Calculated properties

compound	space group	system	theory	volume [Å³ per atom]
rhombohedral Ga₅PAs₃Sb	R3m	+2.25% uniaxial strain along [11-20]	AM05	24.1
Na2MgSiS4	I-42m	-	r2SCAN+D3(BJ)-ATM	19.7